{"formula": "Ba5Al5Pb", "sg": "P-6m2", "xc": "r²SCAN", "formation energy [eV per atom]": -0.4}
{"formula": "Sr6YGa(BO3)6", "sg": "R-3", "case": "(3-2-12) surface", "xc": "r²SCAN", "surface energy [J/m²]": 0.9}